According to r²SCAN molecular dynamics, the recoil ejection of AlF from the surface of initially clean Al(111) with 7.3 F atoms added per nm² (kick along the outward normal to the group AlF as a whole with ligands that it shared with its neighbours, which has 7 Al-Al and 1 F-Al bonds to the surface and whose Al lies 4.69 Å below the highest atom, 0.83 nm² cell at 0 K, one trajectory after a recoil of 5.364 eV) has a restoring force on AlF at 126.13 fs of 0.58 eV/Å, a restoring force on AlF at 168.63 fs of 0.26 eV/Å, a restoring force on AlF at 224.2 fs of 0.05 eV/Å, a restoring force on AlF at 289.58 fs of 0.01 eV/Å and a restoring force on AlF at 358.23 fs of 0.03 eV/Å.